DFT results

Formula	Case	Theory	Remark	Metastable transition level ε(+1/0) measured from the VBM [eV]
monoclinic hafnium oxide	V_{Hf}-Li_{i} complex	PBE0	the host may rearrange around v_Hf–Li_i(+1); the host may rearrange around v_Hf–Li_i(0)	1.90